Simulation summary

We ran r2SCAN on HSE06 geometries on a pair made of an oxygen substitutional on nitrogen and a nitrogen-on-boron antisite defect in hexagonal boron nitride (at the measured lattice, charge 0, spin 1/2, about Cs symmetry, nucleus: B with 3 N at 1.44 to 1.45 Å, 3.12 Å from the atom with the most spin, mean of 2 alike) (remark: in a test radical the isotropic part was over 25% off the all-electron value) and found that its ¹¹B Fermi contact term A_iso is -0.04 MHz and its b(¹¹B) (A∥ = a + 2b) is 0.69 MHz.